According to r2SCAN, Sc2PbO4 (space group Pnma, No. 62) has a magnetization M of 0.0 μB/atom.
According to r²SCAN+rVV10, TaTlO3 (space group Fd-3m, No. 227) has a magnetization M of 0.0 μB/atom.
According to r²SCAN+U, hexagonal NiSrO3 has an average volume per atom of 12 Å3/atom.
According to HSE06, Zn3N2 (space group Ia-3) has a magnetization M of 0.0 μB/atom.
At the r2SCAN level, ScNiPt6 (space group Fm-3m) shows a bulk modulus B of 229 GPa.
According to r²SCAN+rVV10, CuGaTeS (space group I212121) has a calculated minimum direct energy gap of 0.68 eV.
At the r2SCAN level, Co4NaSi2 (space group P4/nmm, No. 129) (remark: the magnetic order is undecided) shows a magnetization M of 0.0 μB/atom.
At the r2SCAN level, In4HgGe4Si5As6 (space group Pmn2_1, No. 31) shows a magnetization M of 0.0 μB/atom.